First-principles data

| Formula | Case | Theory | E_vac − E_VBM [eV] |
|---|---|---|---|
| Sb2Te3 | freestanding sheet | PBE+D3(BJ) | 4.91 |